compound & space group & case & functional & ionization potential [eV] \\
\hline
(10$\bar{1}$1)-oriented trigonal Ce$_2$N$_2$Se surface & P$\bar{3}$m1 & slab thickness = 15.1 Å & r2SCAN+D3(BJ)-ATM & 2.80 \\